Compound  Case  Method  Remark  Result
cleavage of the Ga–As bond by aqueous OH⁻ in the GaCl2(H2O)-AsH2 cluster model of GaAs  hydrolytic alternative pathway (not the lowest found), 3 added explicit waters, etchant concentration 1 M  LC-ωPBE-D3(BJ)/SMD//B3LYP-D4  this method missed its lab check; the metal has fewer neighbors than in many solids, so may react far more easily than its film; the metal may hold too few waters; ωB97M-V's barriers on metals are below measured ones  Gibbs energy barrier at 25 °C (largest rise from the reactants or any minimum reached first) 103.3 kJ/mol
aqueous Sn(OH)3-OSn(OH)3 + F⁻ reaction (Sn–O cleavage, SnO2 cluster model)  pathway other than the lowest located, new ligand first coordinates at the metal center, 6 additional waters treated explicitly, 1 molar etchant  ωB97M-V/C-PCM//B3LYP-D4  this method missed its lab check; rough, as a constrained structure stands in for a saddle; the metal has fewer neighbors than in many solids, so may react far more easily than its film; the metal may hold too few waters; ωB97M-V's barriers on metals are below measured ones; forms with a further bridge, which can be much lower, were left out  Gibbs energy barrier at 25 °C (largest rise from the reactants or any minimum reached first) 62.8 kJ/mol
Si(OH)3-Ge(GeH3)3 + H2O2 reaction in water (Si–Ge bond oxidation, cluster model of SiGe)  3 additional explicit water molecules, 1 M etchant, stepwise oxidation  ωB97M-V/C-PCM//B3LYP-D4  this method missed its lab check; ωB97M-V's barriers for Ge and SiGe are far above those from measured etch rates  Gibbs energy barrier at 25 °C (largest rise from the reactants or any minimum reached first) 85.1 kJ/mol; log10 of the Eyring rate per bond in s⁻¹ (25 °C, 1 mol/L of etchant) -2.1
Zr–N bond cleavage in Zr(OH)3-NHZr(OH)3 (a cluster model of an oxidized zirconium nitride surface) by H3PO4 in aqueous solution  microsolvated by 3 extra waters, 1 mol/L etchant, metal binds the entering ligand first  ωB97M-V/C-PCM//B3LYP-D4  this method missed its lab check; the metal has fewer neighbors than in many solids, so may react far more easily than its film; the metal may hold too few waters; ωB97M-V's barriers on metals are below measured ones; forms with a further bridge, which can be much lower, were left out  Gibbs energy barrier at 25 °C (largest rise from the reactants or any minimum reached first, even off the path) 74.3 kJ/mol; log10 of the Eyring rate per bond in s⁻¹ (25 °C, 1 mol/L of etchant) -0.2
cleavage of the Si–Ge bond by aqueous OH⁻ in the SiH(GeH3)(SiH3)-GeH3 cluster model of SiGe  3 additional explicit H₂O, etchant at 1 mol L⁻¹, associative reaction path  r2SCAN-D4/SMD//B3LYP-D4  this method missed its lab check; ωB97M-V's barriers for Ge and SiGe are far above those from measured etch rates  Gibbs energy barrier at 25 °C (largest rise from the reactants or any minimum reached first) 52.2 kJ/mol; log10 of the Eyring rate per bond in s⁻¹ (25 °C, 1 mol/L of etchant) 3.6
the aqueous cleavage of the Si-Ge bond of Si(OH)2F-GeH3 (a cluster model of SiGe) by F⁻  3 further explicit waters, etchant at 1 mol/L, associative path  LC-ωPBE-D3(BJ)/SMD//B3LYP-D4  this method missed its lab check; ωB97M-V's barriers for Ge and SiGe are far above those from measured etch rates  Gibbs energy barrier at 25 °C (largest rise from the reactants or any minimum reached first) 59.8 kJ/mol; log10 of the Eyring rate per bond in s⁻¹ (25 °C, 1 mol/L of etchant) 2.3
HF attack on a Zn(OH)(H2O)2-SeH cluster representing ZnSe with Zn–Se bond rupture in aqueous medium  microsolvated by 3 extra waters, 1 mol/L etchant, metal binds the entering ligand first  ωB97M-V/SMD//B3LYP-D4  this method missed its lab check; the metal has fewer neighbors than in many solids, so may react far more easily than its film; the metal may hold too few waters; ωB97M-V's barriers on metals are below measured ones  Gibbs energy barrier at 25 °C (largest rise from the reactants or any minimum reached first) 58.9 kJ/mol; log10 of the Eyring rate per bond in s⁻¹ (25 °C, 1 mol/L of etchant) 2.5
the aqueous cleavage of the Si-C bond of Si(CH3)(OH)2-CH3 (a cluster model of a low-k organosilicate) by HF2⁻  3 further explicit waters, etchant at 1 mol/L, an alternative to the lowest path found, dissociative path  ωB97M-V/C-PCM//B3LYP-D4  this method missed its lab check; rough, as a constrained structure stands in for a saddle  Gibbs energy barrier at 25 °C (largest rise from the reactants or any minimum reached first) 182.7 kJ/mol
aqueous SiH2(OH)-GeH3 + F⁻ reaction (Si–Ge cleavage, SiGe cluster model)  3 additional explicit H₂O, etchant at 1 mol L⁻¹, associative reaction path  PBE0-D3(BJ)/SMD//B3LYP-D4  this method missed its lab check; rough, as its top isn't a saddle; ωB97M-V's barriers for Ge and SiGe are far above those from measured etch rates  Gibbs energy barrier at 25 °C (largest rise from the reactants or any minimum reached first) 37.3 kJ/mol; log10 of the Eyring rate per bond in s⁻¹ (25 °C, 1 mol/L of etchant) 6.3
aqueous cleavage of the Si-H bond of Si(OSiH3)(SiH3)2-H (a cluster model of silicon's native oxide) by acid hydrolysis with H3O⁺  direct mechanism with no adduct intermediate, 3 additional explicit waters, etchant concentration 1 mol/L  ωB97M-V/C-PCM//B3LYP-D4  this method missed its lab check; a structure keeps a stray imaginary mode; probably too high, as the hydronium must stay beside the bond  Gibbs energy barrier at 25 °C (largest rise from the reactants or any minimum reached first) 133.4 kJ/mol; log10 of the Eyring rate per bond in s⁻¹ (25 °C, 1 mol/L of etchant) -10.6
rupture of the Si–N bond of Si(NHSiH3)(OH)2-NHSiH3 (a molecular model of silicon nitride) by the OH⁻ anion together with the N(CH3)4⁺ cation in water  3 extra explicit H2O, [preassociated etchant] = 1 M, associative mechanism  ωB97M-V/C-PCM//B3LYP-D4  this method missed its lab check; ωB97M-V's Si-N barriers are far below those from measured etch rates  Gibbs energy barrier at 25 °C (largest rise from the reactants or any minimum reached first) 58.9 kJ/mol; log10 of the Eyring rate per bond in s⁻¹ (25 °C, 1 mol/L of preassociated etchant) 2.5
the aqueous cleavage of the In-N bond of In(OH)2(H2O)-NH2 (a cluster model of InN) by HCl  3 further explicit waters, etchant at 1 mol/L, its parts already together, a path on which the metal first binds the new group  PBE0-D3(BJ)/SMD//B3LYP-D4  this method missed its lab check; the metal has fewer neighbors than in many solids, so may react far more easily than its film; the metal may hold too few waters; ωB97M-V's barriers on metals are below measured ones  Gibbs energy barrier at 25 °C (largest rise from the reactants or any minimum reached first) 47.8 kJ/mol; log10 of the Eyring rate per bond in s⁻¹ (25 °C, 1 mol/L of preassociated etchant) 4.4
cleavage of the Si–Br bond in the Si(SiH3)3–Br cluster model of halogen-etched silicon by OH⁻ in aqueous solution  direct mechanism with no adduct intermediate, 6 additional explicit waters, etchant concentration 1 mol/L  LC-ωPBE-D3(BJ)/SMD//B3LYP-D4  this method missed its lab check; rough, as its top isn't a saddle  Gibbs energy barrier at 25 °C (largest rise from the reactants or any minimum reached first) 32.3 kJ/mol; log10 of the Eyring rate per bond in s⁻¹ (25 °C, 1 mol/L of etchant) 7.1
the aqueous cleavage of the Hf-O bond of Hf(OH)3-OY(OH)2(H2O) (a cluster model of doped or mixed HfO2) by acid hydrolysis with H3O⁺  3 further explicit waters, etchant at 1 mol/L, hydrolysis  r2SCAN-D4/SMD//B3LYP-D4  this method missed its lab check; the metal has fewer neighbors than in many solids, so may react far more easily than its film; the metal may hold too few waters; ωB97M-V's barriers on metals are below measured ones; forms with a further bridge, which can be much lower, were left out  Gibbs energy barrier at 25 °C (largest rise from the reactants or any minimum reached first) 43.3 kJ/mol; log10 of the Eyring rate per bond in s⁻¹ (25 °C, 1 mol/L of etchant) 5.2
Si-O bond breaking by aqueous F⁻ etchant in the SiF3-OZr(OH)3 cluster model of Zr silicate  explicit solvation by 3 further H2O, 1 mol dm⁻³ etchant, associative mechanism as an alternative to the lowest route found  LC-ωPBE-D3(BJ)/SMD//B3LYP-D4  this method missed its lab check; the metal has fewer neighbors than in many solids, so may react far more easily than its film; the metal may hold too few waters; forms with a further bridge, which can be much lower, were left out  Gibbs energy barrier at 25 °C (largest rise from the reactants or any minimum reached first) 45.5 kJ/mol
Si-Si bond cleavage in the anion Si(OH)3-SiH2BH3⁻ by HF2⁻ in aqueous solution (B-doped Si cluster model)  3 additional explicit H₂O, etchant at 1 mol L⁻¹, associative reaction path  PBE0-D3(BJ)/SMD//B3LYP-D4  this method missed its lab check; continuum solvation is poor at so high a charge  Gibbs energy barrier at 25 °C (largest rise from the reactants or any minimum reached first) 122.9 kJ/mol; log10 of the Eyring rate per bond in s⁻¹ (25 °C, 1 mol/L of etchant) -8.7